Compound	Case	Functional	Remark	Energy change for the same dissociation on going from isolated reactants to the most stable product identified (whose bonding need not match the equation) [eV]
bare amorphous InGaZnO4 surface	etch step HF(g) → F (on 1 Ga) + H (on 1 O) (HF splitting its H-F bond, starting over Ga and O), in-plane supercell area: 1.16 nm2	HSE06-D3(BJ)//r²SCAN+rVV10	not checked against measurements; one patch of a glass that a learned potential made; other bonds change too	-1.66
monoclinic HfO2(-111) after chlorination, carrying 2.3 terminal Cl/nm² and 6.9 bridging Cl/nm²	etch step *HfCl2 + HCl(g) → *HfCl2-Cl + H (on 1 O) (HCl splitting its H-Cl bond), at a site where one Hf atom starts bonded to O at 1.98, O at 2.03, O at 2.06, O at 2.17, O at 2.31, Cl at 2.42, Cl at 2.73 Å, 1.31 nm² cell	rev-vdW-DF2//r²SCAN+rVV10	not checked against measurements; an adsorbed atom ends beneath the surface; includes the strain of a crowded layer; other bonds change too	0.66